Calculated properties

Compound, Symmetry, Case, Method, Heat of solution of S on N's site [eV], Heat of solution of S on N's site at saturation [eV], Change of volume by one atom of S on N's site [Å³]
Hf1 N6 Ti4, Cmcm, single sulfur impurity atom, r²SCAN, 1.42, 2.66, 10.0